DFT results

Q: What does r²SCAN+rVV10 give for the (101) surface of Al2BiSb (space group I-42d) (ending in Bi over Al and, on the other side, ending in Al over Bi)?
A: The mean surface energy is 0.93 J/m² and the mean tensile surface stress averaged over directions is 1.8 N/m.

Q: What does r²SCAN give for the (010) α-ZrSb2 surface (a half layer of Sb termination above Sb and Zr and, on the other side, a half layer of Sb termination above Sb and Sb)?
A: The mean surface energy is 0.94 J/m² and the mean tensile surface stress averaged over directions is 1.3 N/m.